First-principles data

Crystal	Space group	Functional	Remark	Excess enthalpy over a mechanical mixture of Pnma CsBaI3 and Pnma RbBaI3 [meV/atom]
ordered Cs0.5Rb0.5BaI3	No. 31	vdW-DF-C09	doubtful: it includes the strain energy of another functional's geometry	0.530
CsRb3Ba4I12	Pm	LDA	doubtful: it includes the strain energy of another functional's geometry	0.399